Simulation summary

Crystal  Symmetry  System  Theory  Result
Fe6CoNi  R-3m  neutral Ni-on-Fe antisite (next to 3 Co, 4 Fe and 1 Ni), 32-atom cell, from the pure elements  DFT-r2SCAN  energy of formation 0.5 eV
TiNi  P4/nmm  -  DFT-PBEsol  DOS within ~0.4 eV of EF 1.189 states/eV per atom